DFT-r2SCAN predicts that an O atom (bonded to 2 In, 1 Ga and 1 Zn; 3.12 Å from the defect) at interstitial H (charge +1; as a hydroxyl; nearest metals Zn at 2.5 Å, In at 2.6 Å, Ga at 2.6 Å, Zn at 2.6 Å and Zn at 2.8 Å) in amorphous InGaZnO4 of low density (4.75 g/cm³) (remark: not checked against measurements; a learned potential made the glass; includes a lasting rearrangement of the glass; without the cell's charged background, about 0.2 eV higher per unit of positive charge; with the core hole its sign may differ) has an O 1s BE shift (initial state only) vs. mean O BE of the defect-free film of 0.76 eV and an initial-state ΔBE(O 1s) vs. the same atom without the defect of -0.18 eV. DFT-r2SCAN gives an O atom (bonded to 3 In and 1 Zn; 3.35 Å from the defect) at an O vacancy (charge 0; the missing O was bonded to 1 In and 3 Zn; nearest metals In at 1.5 Å, Zn at 1.5 Å, Zn at 2.4 Å, Zn at 2.9 Å and In at 3.5 Å) in amorphous In-Ga-Zn oxide (In:Ga:Zn = 5:1:6) (remark: not checked against measurements; a learned potential made the glass; it may ionize in a larger cell; with the core hole its sign may differ) an O 1s BE shift (initial state only) vs. mean O BE of the defect-free film of 0.37 eV and an initial-state ΔBE(O 1s) vs. the same atom without the defect of 0.22 eV. DFT-r2SCAN predicts that an O atom (neighbours Zn at 1.94 Å (which has 4 O), Zn at 2.02 Å (5 O), Zn at 2.03 Å (4 O), Zn at 2.07 Å (4 O)) in amorphous oxide of In and Zn in the atomic ratio 1:3 (pristine, quenched model 2) (remark: not checked against measurements; a learned potential made the glass) has an O 1s BE shift (initial state only) vs. mean O BE of the defect-free film of 0.40 eV. DFT-r2SCAN predicts that an O atom (bonded to 3 Ga; 1.94 Å from the defect) at interstitial H (charge -1; as a hydroxyl; nearest metals Ga at 2.3 Å, Zn at 2.5 Å, Ga at 2.8 Å, Zn at 2.8 Å and Ga at 2.9 Å) in amorphous In-Ga-Zn oxide (In:Ga:Zn = 1:3:2) (remark: not checked against measurements; a learned potential made the glass; metals trap two of the electrons, and in HSE06 such forms are almost never as stable as charge +1; without the cell's charged background, about 0.2 eV higher per unit of positive charge; with the core hole its sign may differ) has an O 1s BE shift (initial state only) vs. mean O BE of the defect-free film of 0.51 eV and an initial-state ΔBE(O 1s) vs. the same atom without the defect of 0.15 eV.